Computed values

[r²SCAN] O_i near the HfO2/GaN(0001) interface, 1.0 Å into the amorphous HfO2 from interface 1, the Ga face, (0001), of GaN against HfO2, bonded to 2 Ga + 1 N at charge +2, bonded to 1 Ga + 2 Hf at charge -2 (remark: one site in one model; includes a wider rearrangement of the stack; the defect moves or rebonds away from this site; not converged with the cell's size; the same calculation in HSE06 missed its lab check): 0/-2 CTL relative to the GaN VBM = 0.35 eV
[PBEsol at r²SCAN's lattice] zinc-blende InP [F-43m], Be on In's site next to N on P's site, charge +2, Cs symmetry, local vibrational mode: the highest of 9 found about its light atoms, shared by the defect's Be and N: harmonic mode frequency ω (64-site supercell, Brillouin zone sampled at one point) = 1150 cm-1
[r²SCAN] indium zinc oxide (amorphous, 2 In per 1 Zn), O atom (bonded to 2 In and 1 Zn at 1.89 to 2.16 Å), pristine structure from quench run 4 (remark: such values missed their lab check; a learned potential made the glass): ¹⁷O quadrupole coupling C_Q (eQV_zz/h) = 3.42 MHz, quadrupole asymmetry parameter η = 0.27
[HSE06] α-quartz SiO2 [P3221], S on O's site next to Sn on Si's site, charge +3, spin 1/2, about C1 symmetry, nucleus: S with 2 O at 1.55 Å, part of the defect and with the most spin (remark: the isotropic part lacks core polarization): A_iso(³³S) = 45.0 MHz, b(³³S) [A∥ = a + 2b] = 82.8 MHz
[ωB97M-V/SMD//B3LYP-D4 with no outer waters] aqueous [Sr(H3SiO4)(OH)(H2O)6] complex, distorted dodecahedral, singlet, ligand bound by 1 OH, protonated at O ×2 and coordinated O; ligand, in any protonation state: silicate: intrinsic atomic orbital (IAO) charge of the Sr atom = 1.79 e, Σq_IAO over the H3SiO4 ligand = -1.00 e, average H2O ligand charge (IAO) = -0.02 e, net IAO charge on coordinated hydroxide = -0.69 e, most positive H atomic charge (IAO) = 0.423 e
[G0W0@ωB97X-D3(BJ)//ωB97X-D3(BJ)] gaseous GeCl2(OH2), name: aquadichlorogermanium (remark: not checked against measurements): ionization energy of occupied level 10, counted from the highest, degenerate levels grouped = 20.4 eV, ionization energy of occupied level 11, counted from the highest, degenerate levels grouped = 24.1 eV, ionization energy of occupied level 12, counted from the highest, degenerate levels grouped = 24.9 eV, ionization energy of occupied level 13, counted from the highest, degenerate levels grouped = 34.1 eV
[r²SCAN] Ni segregated to the coincidence interface between Ru(0001) and Si-terminated 3C-SiC(111), 0.76 nm² of interface per solute atom, surface cell ratio 4:3, relative rotation 30°, residual SiC strain 1.4% / 1.4% (remark: not checked against measurements; an idealized interface, with no sites tried inside the SiC): solute binding energy at the most stable site relative to a substitutional site in bulk Ru, negative if bound = -0.56 eV
[GGA-PBEsol] fluorite CaF2, Au_{i} defect, at the energy minimum of the migration path (remark: not checked against measurements): diagonal component of the isotropic elastic dipole tensor, P_11 = P_22 = P_33 (charge state +1, E_F at VBM, positive for lattice expansion) = 11.2 eV
[LDA on r²SCAN+rVV10 geometries] (001)-oriented polar orthorhombic HfO2 (space group Pca2_1) between short-circuited (110)-oriented molybdenum electrodes, 8 cation planes thick, bcc Mo strained to fit the film, abrupt single-domain model, polarization counted from cubic fluorite, with 1/2 O added and 1/2 H added for each outermost cation at its top interface, polarized away from the top interface (remark: not checked against measurements): top-interface n-type SBH change from its stoichiometric value = -0.02 eV
[r²SCAN+rVV10//rev-vdW-DF2] the reaction SiH2I2* → SiH2I* + I* on Mo/Si-terminated tetragonal MoSi2(110) (remark: the same calculation in rev-vdW-DF2 missed its lab check; it probably has a faster way to split; further bonds break past the saddle): E_TS − E_IS, with the adsorbed reactant as initial state = 0.16 eV, apparent activation barrier, referenced to the gas-phase reactant = -2.59 eV
[GGA-PBEsol] (Zn, Zr) co-doped layered hexagonal AlN with 8.33% Zn and 8.33% Zr on the cation sites, layers held flat, on a wurtzite-phase (0001) template at 0% epitaxial strain, single quasirandom Al40Zn4Zr4N48 supercell (remark: the same calculation in HSE06 missed its lab check): calculated VBM–CBM gap (counting any defect levels) = 1.78 eV
[PBEsol on r²SCAN geometries] Pd2Si [P-62m], vacancy-mediated zirconium diffusion, substitutional on the Pd site, paired with V_Pd (remark: the same calculation in r2SCAN missed its lab check; the whole cell distorts, so it may depend on the cell's size): activation energy of diffusion at a fixed vacancy concentration = 1.41 eV